Calculated properties

## vacancy-compensated Er-doped HfO2 (monoclinic, P21/c) with 6.25% Er on cation sites and 1.56% vacancies on O sites, polar-phase (111) in-plane lattice, ε_∥ = +2%, this phase in its lowest-energy epitaxial orientation, single quasirandom Hf30Er2O63 supercell
PBEsol results
remark: not checked against measurements
energy relative to the polar Pca21 film: -9.7 meV per formula unit

## Er-doped antipolar orthorhombic Pbca Hf0.5Zr0.5O2 with 6.25% Er on the cation sites and 1.56% charge-compensating O vacancies on the O sites, polar-phase (001) in-plane lattice, ε_∥ = -2%, this phase in its lowest-energy epitaxial orientation, single quasirandom Hf15Zr15Er2O63 supercell
LDA results
remark: not checked against measurements
energy relative to the polar Pca21 film: -43.5 meV per formula unit

## antipolar orthorhombic (Pbca) HfO2 with Sn on 6.25% of the cation sites, clamped to the polar phase's (111) plane at -2% biaxial strain, in its own lowest orientation, one quasi-random Hf30Sn2O64 cell
PBEsol results
remark: not checked against measurements
energy relative to the polar Pca21 film: -24.2 meV per formula unit

## tetragonal P42/nmc Hf0.5Zr0.5O2 with Ce substituting 12.5% of the cations, polar-phase (111) in-plane lattice, ε_∥ = +2%, this phase in its lowest-energy epitaxial orientation, single quasirandom Hf14Zr14Ce4O64 supercell
LDA results
remark: the same calculation in r2SCAN+rVV10 missed its lab check; the tetragonal cell is distorted, and is tetragonal only on average
energy relative to the polar Pca21 film: -2.1 meV per formula unit

## Zn-doped antipolar orthorhombic Pbca Hf0.5Zr0.5O2 with 3.12% Zn on the cation sites and 1.56% charge-compensating O vacancies on the O sites, polar-phase (001) in-plane lattice, ε_∥ = +2%, this phase in its lowest-energy epitaxial orientation, single quasirandom Zr16Hf15ZnO63 supercell
r²SCAN results
remark: not checked against measurements
energy relative to the polar Pca21 film: -14.6 meV per formula unit

## Nd-doped antipolar orthorhombic Pbca ZrO2 with 6.25% Nd on the cation sites and 1.56% charge-compensating O vacancies on the O sites, polar-phase (001) in-plane lattice, ε_∥ = +2%, this phase in its lowest-energy epitaxial orientation, single quasirandom Zr30Nd2O63 supercell
r²SCAN results
remark: not checked against measurements
energy relative to the polar Pca21 film: -8.5 meV per formula unit

## polar orthorhombic (Pca21) HfO2 with La on 6.25% of the cation sites and Ta on 6.25% of the cation sites, clamped to the polar phase's (001) plane at +2% biaxial strain, in its own lowest orientation, one quasi-random Hf28La2Ta2O64 cell
HSE06 on r²SCAN+rVV10 geometries results
remark: not checked against measurements
energy relative to the polar Pca21 film: -9.4 meV per formula unit

## vacancy-compensated Gd-doped HfO2 (monoclinic, P21/c) with 6.25% Gd on cation sites and 1.56% vacancies on O sites, polar-phase (111) in-plane lattice, ε_∥ = +2%, this phase in its lowest-energy epitaxial orientation, single quasirandom Hf30Gd2O63 supercell
r²SCAN results
remark: not checked against measurements
energy relative to the polar Pca21 film: -2.8 meV per formula unit

## ZrO2 (T phase, P42/nmc symmetry), in-plane lattice fixed to the polar phase's (011) plane at 0% biaxial strain, most stable orientation of this phase
PBEsol results
remark: the same calculation in r2SCAN+rVV10 missed its lab check
energy relative to the polar Pca21 film: 32.7 meV per formula unit

## vacancy-compensated Ga-doped ZrO2 (monoclinic, P21/c) with 6.25% Ga on cation sites and 1.56% vacancies on O sites, polar-phase (001) in-plane lattice, ε_∥ = -1%, this phase in its lowest-energy epitaxial orientation, single quasirandom Zr30Ga2O63 supercell
PBEsol results
remark: not checked against measurements
energy relative to the polar Pca21 film: -36.0 meV per formula unit

## La-doped antipolar orthorhombic Pbca HfO2 with 6.25% La on the cation sites and 1.56% charge-compensating O vacancies on the O sites, polar-phase (001) in-plane lattice, ε_∥ = -1%, this phase in its lowest-energy epitaxial orientation, single quasirandom Hf30La2O63 supercell
LDA results
remark: not checked against measurements
energy relative to the polar Pca21 film: -15.4 meV per formula unit

## o-Hf0.5Zr0.5O2 (Pca2₁, polar) with 3.12% of O sites vacant and uncompensated, polar-phase (111) in-plane lattice, ε_∥ = 0%, this phase in its lowest-energy epitaxial orientation, single quasirandom Hf16Zr16O62 supercell
LDA results
remark: not checked against measurements
energy relative to the polar Pca21 film: 0.0 meV per formula unit

## yttrium and niobium co-doped HfO2, monoclinic P21/c polymorph, 6.25% and 6.25% of cation sites respectively, polar-phase (001) in-plane lattice, ε_∥ = -2%, this phase in its lowest-energy epitaxial orientation, single quasirandom Hf28Y2Nb2O64 supercell
LDA results
remark: not checked against measurements
energy relative to the polar Pca21 film: -31.7 meV per formula unit

## Ba-doped antipolar orthorhombic Pbca Hf0.5Zr0.5O2 with 3.12% Ba on the cation sites and 1.56% charge-compensating O vacancies on the O sites, polar-phase (001) in-plane lattice, ε_∥ = +3%, this phase in its lowest-energy epitaxial orientation, single quasirandom Zr16Hf15BaO63 supercell
LDA results
remark: not checked against measurements
energy relative to the polar Pca21 film: -40.6 meV per formula unit

## yttrium and tantalum co-doped HfO2, monoclinic P21/c polymorph, 6.25% and 6.25% of cation sites respectively, polar-phase (001) in-plane lattice, ε_∥ = 0%, this phase in its lowest-energy epitaxial orientation, single quasirandom Hf28Y2Ta2O64 supercell
r²SCAN+rVV10 results
remark: not checked against measurements
energy relative to the polar Pca21 film: -31.7 meV per formula unit

## vacancy-compensated Sc-doped Hf0.5Zr0.5O2 (monoclinic, P21/c) with 12.5% Sc on cation sites and 3.12% vacancies on O sites, polar-phase (001) in-plane lattice, ε_∥ = 0%, this phase in its lowest-energy epitaxial orientation, single quasirandom Hf14Zr14Sc4O62 supercell
r²SCAN results
remark: not checked against measurements
energy relative to the polar Pca21 film: -39.8 meV per formula unit